Formula, Space group, System, Functional, Result
MoIr3, Pm-3m, -, DFT-LDA, electronic DOS in a window of about ±0.4 eV centered on the Fermi energy 0.776 states/eV per atom
CaLa2CoNi, Pm, -, OFR2, electronic DOS in a window of about ±0.4 eV centered on the Fermi energy 0.934 states/eV per atom; ΔE_mix vs. Cmmm CaLa2Ni2 and Cmmm CaLa2Co2 7.916 meV per atom
La1 Li2 Pd2, Fmmm, -, r2SCAN meta-GGA, electronic DOS in a window of about ±0.4 eV centered on the Fermi energy 0.379 states/eV per atom; maximum phonon frequency at Γ (simulation cell) 389.2 cm^-1
As1 In5 N1 P2 Sb1, Cm, -, DFT (PBEsol), electronic DOS in a window of about ±0.4 eV centered on the Fermi energy 0.085 states/eV per atom; ΔE_mix vs. Cm In5P2As2Sb and Cm In5P2N2Sb 15.57 meV per atom
BaSrPt2Ge6, Amm2, -, r2SCAN meta-GGA, electronic DOS in a window of about ±0.4 eV centered on the Fermi energy 0.317 states/eV per atom; maximum phonon frequency at Γ (simulation cell) 232.5 cm^-1; ΔE_mix vs. I4mm BaPtGe3 and I4mm SrPtGe3 2.390 meV per atom
Pd5Pb7, I4mm, on the lattice of Pd5Sn7, r2SCAN meta-GGA, electronic DOS in a window of about ±0.4 eV centered on the Fermi energy 0.404 states/eV per atom
CuBrCl, P2/m, -, OFR2, electronic DOS in a window of about ±0.4 eV centered on the Fermi energy 0.467 states/eV per atom; degree of spin polarisation around EF -28.38 %; highest spin moment of any atom 0.500 μB
Ba1 Pt1 Si1 Sn2, I4mm, -, HSE12s, electronic DOS in a window of about ±0.4 eV centered on the Fermi energy 0.274 states/eV per atom; GH 47.22 GPa; modulus of elasticity (Hill average) 117.7 GPa; elastic modulus C11 137.2 GPa; elastic modulus C12 40.67 GPa; elastic modulus C13 51.25 GPa
Co2 Rh3 Ta3, Cmmm, -, r2SCAN meta-GGA, electronic DOS in a window of about ±0.4 eV centered on the Fermi energy 0.788 states/eV per atom; maximum phonon frequency at Γ (simulation cell) 220.7 cm^-1; ΔE_mix vs. Cmmm Ta3Rh5 and Cmmm Ta3Co5 45.97 meV per atom
WMoRhAl9, P312, -, HSE06 hybrid DFT, electronic DOS in a window of about ±0.4 eV centered on the Fermi energy 0.245 states/eV per atom
TiAu3, R-3m, -, optB88-vdW, electronic DOS in a window of about ±0.4 eV centered on the Fermi energy 1.191 states/eV per atom; degree of spin polarisation around EF 47.85 %; highest spin moment of any atom 1.328 μB
Nb5Mo3C4, Cm, -, r2SCAN meta-GGA, electronic DOS in a window of about ±0.4 eV centered on the Fermi energy 0.418 states/eV per atom; maximum phonon frequency at Γ (simulation cell) 656.1 cm^-1; ΔE_mix vs. P-3m1 Mo2C and P-3m1 Nb2C -23.49 meV per atom
S1 Se7 Ti1 Zr3, P3m1, -, LDA (VWN), electronic DOS in a window of about ±0.4 eV centered on the Fermi energy 0.245 states/eV per atom
Y3Lu3Ru4In2, I4/mmm, -, HISS, electronic DOS in a window of about ±0.4 eV centered on the Fermi energy 0.365 states/eV per atom; ΔE_mix vs. P4/mmm Y3Ru2In and P4/mmm Lu3Ru2In 3.814 meV per atom
B5 In2 N6 P1, R3m, -, r2SCAN meta-GGA, electronic DOS in a window of about ±0.4 eV centered on the Fermi energy 0.123 states/eV per atom
C1 Ti1 W1, I4_1md, -, DFT (PBEsol), electronic DOS in a window of about ±0.4 eV centered on the Fermi energy 0.422 states/eV per atom; GH 118.2 GPa; modulus of elasticity (Hill average) 304.7 GPa; elastic modulus C11 399.0 GPa; elastic modulus C12 160.7 GPa; elastic modulus C13 190.0 GPa